Computed values

LDA run on trigonal CrFeTe2(11-20) surface [P-3m1, no. 164], 6.0 Å thick finished: near-Fermi-level density of states (DOS, window half-width ≈ 0.2 eV) = 1.031 states/eV per atom, DOS spin polarization near EF = -38.66 %, largest local spin magnetic moment μ_spin = 3.439 Bohr magnetons
PBEsol run on monoclinic PtNiCu2(010) surface [C2/m, no. 12], 3.9 Å thick finished: near-Fermi-level density of states (DOS, window half-width ≈ 0.2 eV) = 0.915 states/eV per atom, DOS spin polarization near EF = -52.14 %, largest local spin magnetic moment μ_spin = 0.691 Bohr magnetons
PBEsol run on WCuAl4 [Cmme], (110) surface, 4.5 Å film finished: near-Fermi-level density of states (DOS, window half-width ≈ 0.2 eV) = 0.594 states/eV per atom
RPBE run on hexagonal AgRu(11-20) surface [P-6m2, no. 187], 6.7 Å thick finished: near-Fermi-level density of states (DOS, window half-width ≈ 0.2 eV) = 0.992 states/eV per atom
PBEsol run on rocksalt zirconium mononitride(110) surface, 6.5 Å thick finished: near-Fermi-level density of states (DOS, window half-width ≈ 0.2 eV) = 0.461 states/eV per atom
PBEsol run on cubic MoTi(110) surface [Pm-3m, no. 221], 4.4 Å thick finished: near-Fermi-level density of states (DOS, window half-width ≈ 0.2 eV) = 1.549 states/eV per atom
PBEsol run on hexagonal ScAu3(0001) surface [P6_3/mmc, no. 194], 7.2 Å thick (remark: doubtful) finished: near-Fermi-level density of states (DOS, window half-width ≈ 0.2 eV) = 0.653 states/eV per atom
PBEsol run on orthorhombic RhPtPb4(110) surface [Cmme, no. 67], 10.1 Å thick finished: near-Fermi-level density of states (DOS, window half-width ≈ 0.2 eV) = 0.706 states/eV per atom
LDA+SOC run on L12 ScPt3(111) surface [Pm-3m, no. 221], 4.6 Å thick finished: near-Fermi-level density of states (DOS, window half-width ≈ 0.2 eV) = 0.994 states/eV per atom
PBE run on tetragonal RuNiAl2(110) surface [P4/mmm, no. 123], 8.5 Å thick finished: near-Fermi-level density of states (DOS, window half-width ≈ 0.2 eV) = 0.544 states/eV per atom
PBE+D3(BJ) run on rhombohedral InSbTe3 [R3m, no. 160], 2D form, thickness of 3 layers (remark: doubtful) finished: near-Fermi-level density of states (DOS, window half-width ≈ 0.2 eV) = 0.156 states/eV per atom
PBE run on Ta2Nb2C3 [R3m], (11-20) surface, 7.8 Å film finished: near-Fermi-level density of states (DOS, window half-width ≈ 0.2 eV) = 0.655 states/eV per atom
LDA run on orthorhombic ordered NiGe0.5Si0.5(110) surface [Pmm2, no. 25], 6.8 Å thick finished: near-Fermi-level density of states (DOS, window half-width ≈ 0.2 eV) = 0.371 states/eV per atom
LDA run on γ-TiCu [P4/nmm], (001) surface, 17.5 Å film finished: near-Fermi-level density of states (DOS, window half-width ≈ 0.2 eV) = 0.917 states/eV per atom
revPBE run on MnP-type nickel monosilicide(001) surface [Pnma, no. 62], 11.2 Å thick finished: near-Fermi-level density of states (DOS, window half-width ≈ 0.2 eV) = 0.411 states/eV per atom
WC run on body-centered cubic potassium metal(001) surface, 10.4 Å thick (remark: doubtful) finished: near-Fermi-level density of states (DOS, window half-width ≈ 0.2 eV) = 1.036 states/eV per atom
PBE run on Ir5CoAl6 [Cmmm], (010) surface, 12.7 Å film finished: near-Fermi-level density of states (DOS, window half-width ≈ 0.2 eV) = 0.326 states/eV per atom, DOS spin polarization near EF = -1.53 %, largest local spin magnetic moment μ_spin = 0.236 Bohr magnetons
r²SCAN+rVV10 run on LaFeSi [P4/nmm] finished: near-Fermi-level density of states (DOS, window half-width ≈ 0.2 eV) = 0.890 states/eV per atom
LDA run on hexagonal ordered Hf0.5Zr0.5N(11-20) surface [P-6m2, no. 187], 9.5 Å thick finished: near-Fermi-level density of states (DOS, window half-width ≈ 0.2 eV) = 0.500 states/eV per atom
LDA run on cubic Te (tellurium) [Pm-3m, no. 221] finished: near-Fermi-level density of states (DOS, window half-width ≈ 0.2 eV) = 0.577 states/eV per atom, mean Fermi speed = 15.61 10⁵ m/s
PBEsol run on rhombohedral Ca2N (dicalcium nitride) [R-3m, no. 166], (11-20) surface plane, 8.9 Å thick finished: near-Fermi-level density of states (DOS, window half-width ≈ 0.2 eV) = 0.357 states/eV per atom
PBEsol run on trigonal GeSiCSn(11-20) surface [P3m1, no. 156], 5.6 Å thick finished: near-Fermi-level density of states (DOS, window half-width ≈ 0.2 eV) = 0.331 states/eV per atom
PBE run on 1T-platinum diselenide finished: near-Fermi-level density of states (DOS, window half-width ≈ 0.2 eV) = 0.240 states/eV per atom, mean Fermi speed = 4.750 10⁵ m/s
WC run on tetragonal Ni2B (dinickel boride) [I4/mcm, no. 140] finished: near-Fermi-level density of states (DOS, window half-width ≈ 0.2 eV) = 0.603 states/eV per atom